First-principles data

amorphous In-Ga-O with In:Ga = 1:5, 12 O atoms (those within 4 Å of the defect) at an O vacancy holding one H (charge -1; as H on metal; the missing O was bonded to 1 In and 2 Ga; nearest metals In at 1.9 Å, Ga at 2.0 Å, Ga at 2.8 Å, Ga at 3.5 Å and Ga at 3.6 Å) by r2SCAN (remark: not checked against measurements; a learned potential made the glass; it may ionize in a larger cell; metals trap two of the electrons, and in HSE06 such forms are almost never as stable as charge +1; without the cell's charged background, about 0.2 eV higher per unit of positive charge) → average initial-state O 1s core-level binding energy shift relative to the same atoms in the defect-free structure -0.16 eV
RuHCl(CO)3* + H* → RuCl(CO)3* + H2* step on the (110) surface of RuAl with mixed Al/Ru termination by r2SCAN+rVV10//rev-vdW-DF2 (remark: the same calculation in rev-vdW-DF2 missed its lab check; only an estimate, as no saddle converged; the slab's lower magnetic state isn't used) → activation energy relative to the separately adsorbed reactants 1.61 eV
reaction Mo(CH2CHCH2)Cp(CO)2* → Mo(CH2CHCH2)Cp(CO)* + CO* on Mo(321) precovered with 1.8 CH2CHCH2 per nm², surface cell area 1.67 nm² by optB88-vdW//rev-vdW-DF2 (remark: the same calculation in rev-vdW-DF2 missed its lab check on clean surfaces' barriers; the layer rearranges into a higher form than its reference, and a lower one may exist; the search may have missed a lower arrangement of the layer) → transition-state level on the energy profile, with the gas-phase reactant as zero -4.27 eV, transition-state destabilization relative to the clean surface, both energies referenced to the gas (positive = less stable) 0.45 eV
amorphous In-Ga-Zn-O (In:Ga:Zn = 2:3:1), O atom (bonded to 2 Ga and 1 Zn; 1.99 Å from the defect) at interstitial H (charge -1; as a hydroxyl; nearest metals Zn at 2.3 Å, Zn at 2.4 Å, Ga at 2.5 Å, Ga at 2.6 Å and Zn at 2.7 Å) by HSE06 on r2SCAN geometries (remark: such values missed their lab check; a learned potential made the glass; metals trap two of the electrons, and in HSE06 such forms are almost never as stable as charge +1) → ¹⁷O quadrupolar coupling constant C_Q 5.79 MHz
4H-carborundum, B_Si-B_Si complex, 4H polytype, charge -1, C1 symmetry, local vibrational mode: the 3rd highest of 5, mostly of atoms other than the defect's B and B, in a phonon gap by r2SCAN → fraction of the mode's kinetic energy on the defect B atom that is closer to its nearest C 0.03
HfO2 (space group Pca21), Al on Hf's site next to interstitial H, charge +1, spin 1/2, about C1 symmetry, nucleus: O with 1 H at 0.98 Å, 1 Al at 1.94 Å and 2 Hf at 2.37 to 2.57 Å, 2.73 Å from the atom with the most spin by r2SCAN on HSE06 geometries (remark: a lower, rearranged state exists; the electron may be partly the host's own) → ¹⁷O CQ -4.90 MHz, net unpaired spin inside the atomic Voronoi polyhedron 0.023 electrons
amorphous In-Ga-O with In:Ga = 1:2, O atom (bonded to 3 In and 1 Ga at 1.86 to 2.34 Å), quenched structure 7, no defects by HSE06 on r2SCAN geometries (remark: such values missed their lab check; a learned potential made the glass) → ¹⁷O quadrupolar coupling constant C_Q -2.49 MHz
cubic indium sesquioxide, Te_O center, total magnetic moment 0 μB for q = +4 and 1 μB for q = +3 by HISS (remark: it has rearranged away from the named sites; one charge is never the lowest (negative U)) → mass-weighted atomic displacement between the relaxed +4 and +3 charge states 4.77 amu^½ Å, peak atomic displacement for the +4/+3 charge-state pair 0.36 Å
gaseous TiEt4, name: tetraethyltitanium by binary-encounter-Bethe (BEB) theory on Hartree-Fock orbitals with an ωB97M-V threshold (remark: not checked against measurements) → total electron ionization cross section at 10 eV 0.595 Å², total electron ionization cross section at 12 eV 1.73 Å², total electron ionization cross section at 15 eV 4.11 Å², total electron ionization cross section at 20 eV 10.2 Å², total electron ionization cross section at 30 eV 18.8 Å², total electron ionization cross section at 50 eV 25.8 Å²
amorphous SiO2 with 1.4 free OH per nm², ligand transfer O* + TaF5 → O-TaF4* + F*, which hands F to a top Si atom (originally bonded to 4 O), 1.45 nm² cell by RPBE//r2SCAN+rVV10 (remark: not checked against measurements; a higher saddle may lie on the way; a lower path may exist; one patch of a glass that a learned potential made; the barrier may be largely the molecule's release from another site; the site is in a strained three-membered ring; the surface is metastable, as it has a lower form) → activation energy from the adsorbed state 1.28 eV, apparent activation barrier relative to the separated reactants 1.09 eV, overall barrier (largest rise from any state to a later one) 1.28 eV
a-InGaZnO4, In atom (bonded to 6 O; 3.92 Å from the defect) at an O vacancy (charge +2; the missing O was bonded to 1 In, 1 Ga and 2 Zn; nearest metals Zn at 1.9 Å, Ga at 2.0 Å, Zn at 2.4 Å, In at 2.5 Å and Ga at 3.2 Å) by r2SCAN (remark: not checked against measurements; a learned potential made the glass; without the cell's charged background, about 0.2 eV higher per unit of positive charge; with the core hole its sign may differ) → ΔEB(In 1s, initial state) with respect to the pristine-film In average 0.40 eV, In 1s BE shift (initial state only, same atom, defective minus pristine) 0.21 eV
surface-hydroxylated m-ZrO2(001) (7.5 OH_br/nm²), C atom (in C8H24N4Ta; bonded to 3 H and N; one of 8 alike) of the adsorbed product of the step O-H* + Ta(NMe2)5 → O-Ta(NMe2)4* + HNMe2, adsorbed at an areal density of 0.93/nm² by HSE06 ΔSCF on r2SCAN+rVV10 geometries (remark: its lab check passed, but had no case like this; the product may have lower forms) → C 1s BE (vs. E_vac of the adsorbate-free surface, one-point calibration to experiment) 290.35 eV
diffusion of Cl along the coincidence interface between Rh(111) and N-terminated TiN(111), 16:13 supercell match, relative rotation 13.9°, with the strain (-0.4% and -0.4%) applied to TiN by RPBE (remark: the same calculation in r2SCAN missed its lab check; an idealized interface) → substitutional Cl energy relative to the most stable Cl site there 0.15 eV, energy of substitutional Cl paired with an Rh-site vacancy, relative to the lowest-energy Cl state there 0.00 eV
amorphous In-Ga-Zn-O (In:Ga:Zn = 2:1:2), In atom (neighbours O at 2.06, 2.06, 2.19 and 2.22 Å; H at 1.85 and 2.37 Å; nearest metal In at 3.12 Å; 1.85 Å from the defect) at an O vacancy holding two H (charge 0; as two H on metals; the missing O was bonded to 1 In, 1 Ga and 1 Zn; nearest metals Ga at 1.7 Å, Zn at 2.1 Å, In at 2.2 Å, Zn at 3.4 Å and Ga at 3.5 Å) by r2SCAN (remark: such values missed their lab check, which had only other elements; a learned potential made the glass) → C_Q(¹¹⁵In) 388 MHz, asymmetry ηQ of the quadrupole coupling tensor 0.48
Zn interstitial in a-Zr2Al2O7, charge state +1, averaged over the lowest-energy site in each cell by r2SCAN (remark: this method missed its lab check; a learned potential made the glass; charge or spin leaves the guest in some cells) → distance from Zn to its nearest neighbor 1.98 Å
α-quartz GeO2 (space group P3121), N on O's site next to interstitial H, charge +1, spin 1/2, about C1 symmetry, nucleus: Ge with 3 O at 1.71 to 1.73 Å and 1 N at 1.91 Å, 1.91 Å from the atom with the most spin, mean of 2 alike by DD-PBE0 on HSE06 geometries (remark: the isotropic part lacks core polarization) → isotropic ⁷³Ge hyperfine constant 13.6 MHz, ⁷³Ge dipolar hyperfine constant T (A∥ = a_iso + 2T) 0.67 MHz
intermediate formed when Ni(C2H5)Cl undergoes gas-phase ligand exchange with Zn(C2H5)2 to yield Ni(C2H5)2 and Zn(C2H5)Cl, singlet state, old and new bonds both present by PBE0-D3(BJ)//ωB97X-D3(BJ) (remark: not checked against measurements) → enthalpy relative to the separated reactants at 298 K -130.4 kJ/mol
unsupported 6-cation-layer Hf0.5Zr0.5O2 (001) slab cleaved from the monoclinic P21/c phase, Hf and Zr on alternating planes, 2×1 lateral cell, bare faces, 1 Ba_Hf + 1 V_O in each 53 Å² cell, dopants at the film centre by r2SCAN+rVV10 (remark: not checked against measurements; the k-mesh can miss a band edge) → IP (face with the higher vacuum level prior to doping) 7.23 eV, ionization potential, face with the lower vacuum level before doping 7.35 eV, electron affinity at the face with the higher pre-doping vacuum level 3.70 eV, χ at the face whose vacuum level was lower before doping 3.83 eV, calculated band gap Eg (counting any surface states) 3.5 eV
(110) surface of germanium with every outermost atom terminated by a single hydrogen atom, etch step (*Ge)(*GeH)GeF2 → the surface without it + GeF2(g) (GeF2 leaving; once the site has reacted with 1 HF), 1.36 nm² surface cell by r2SCAN+rVV10 → zero-point correction to the activation barrier -0.05 eV, zero-point energy correction to ΔE_rxn, products separated -0.06 eV
complex of InCl2 with GeH3Cl produced in the gas-phase abstraction reaction between InCl3 and GeH3, 2S+1 = 2 by r2SCAN-D4//ωB97X-D3(BJ) (remark: not checked against measurements) → enthalpy relative to the separated reactants at 298 K -89.3 kJ/mol
amorphous In-Ga-Zn-O (In:Ga:Zn = 3:2:1), O atom (neighbours Ga at 1.85 Å (which has 4 O), In at 2.19 Å (6 O), In at 2.22 Å (4 O); 3.24 Å from the defect) at an O vacancy (charge 0; the missing O was bonded to 3 In and 1 Zn; nearest metals In at 1.9 Å, Zn at 1.9 Å, In at 2.1 Å, In at 3.2 Å and Zn at 3.5 Å) by LAK on r2SCAN geometries (remark: such values missed their lab check; a learned potential made the glass; it may ionize in a larger cell) → ¹⁷O quadrupolar coupling constant C_Q 4.58 MHz, asymmetry ηQ of the quadrupole coupling tensor 0.65
(111) face of bare aluminum, ordered monolayer of the alkyne C6H10 (R-C≡CH → RCC* + ½ H2, R = butyl), packing density 3.63 molecules/nm², 1 per supercell by rev-vdW-DF2 (remark: this kind of calculation missed its lab check) → monolayer thickness d between the uppermost atoms of the uncoated substrate and of the molecules, neglecting H 5.5 Å
amorphous In-Zn-O with In:Zn = 5:1, O atom (bonded to 1 In and 3 Zn; 3.85 Å from the defect) at interstitial H (charge +1; as a hydroxyl; nearest metals Zn at 2.4 Å, In at 2.6 Å, Zn at 2.7 Å, In at 2.7 Å and In at 2.8 Å) by LAK on r2SCAN geometries (remark: such values missed their lab check; a learned potential made the glass; the sign means little, as η is near 1) → ¹⁷O quadrupolar coupling constant C_Q -2.72 MHz
rutile titania (space group P42/mnm), Ga_Ti-Al_Ti complex, charge -2, atom: Al with 6 O at 1.89 to 1.95 Å, part of the defect by PBEsol ΔSCF on r2SCAN geometries (remark: such values missed their lab check, which had only other elements) → Al 2p core-level binding energy shift relative to substitutional Al on the Ti site in charge state -1 -0.04 eV